At the LDA on r2SCAN+rVV10 geometries level, a freestanding HfO2 membrane with (100) faces and 6 cation layers, derived from the polar oIII polymorph (Pca2_1) (polar axis ∥ c, double-sided H2O adsorption at 1 per 25 Å² per face) (remark: not checked against measurements; sensitive to the arrangement of H) shows a magnitude of the difference between its faces' vacuum levels of 0.00 eV.

At the HSE06+rVV10 on r2SCAN+rVV10 geometries level, single K atom on freestanding pristine monolayer 1T-TiS2 (remark: the same calculation in r2SCAN+rVV10 missed its lab check) shows a binding energy (at its deepest site, against the free atom, positive if bound) of 3.17 eV and an energy relative to the free atom (at the transition state for passing through) of 3.01 eV.